Simulation summary

delafossite AgAlO2 [R-3m] | r2SCAN meta-GGA | gap slope with pressure: 16.1 meV/GPa | theoretical gap slope with log volume: -2.76 eV | theoretical least direct gap slope with log volume: 0.65 eV | hydrostatic bulk modulus: 172 GPa
Ca2Pd4AuSn3 [#115] | r2SCAN meta-GGA | energy of formation: -0.66 eV/atom
PuZnPN [#166] | r2SCAN meta-GGA | interband ε2 (3 eV): 6.5 | interband ε2 (5 eV): 12
TiMnRu2 [#225] | r2SCAN meta-GGA | shear modulus: 105 GPa | Young's modulus: 271 GPa | Poisson ratio: 0.29 | density: 9.06 g/cm³ | hydrostatic bulk modulus: 213 GPa | universal anisotropy index: 0.05
YPdIn [#189] | r2SCAN meta-GGA | states at the Fermi level per eV per atom of its element (Y 4d): 1.09 | states at the Fermi level per eV per atom of its element (Pd 4d): 0.18 | states at the Fermi level per eV per atom of its element (In 5s): 0.027 | states at the Fermi level per eV per atom of its element (In 5p): 0.77
V6Mo5Fe [#71] | r2SCAN meta-GGA | volume: 14.0 Å³/atom
Tl2InUI6 [#146] | r²SCAN+U | electron mass (in the ab plane): 1.6 m_e | electron mass (along c): 0.99 m_e
UTc2Cu [P4/mmm] | r2SCAN meta-GGA | width of hyperbolic range: 0.00 eV | mean interband ε2 from 800 to 2500 nm: 58
La2MnNi3Sb4 [#115] | r2SCAN meta-GGA | volume: 21.1 Å³/atom
YTiIrO6 [#15] | r2SCAN meta-GGA | sizes of spin moments (with spin-orbit coupling, Ir): 0.73 μB
CrSBr [#59] | r²SCAN+rVV10 | volume: 22.2 Å³/atom
Ni2S3 [#148] | r2SCAN meta-GGA | volume: 15.7 Å³/atom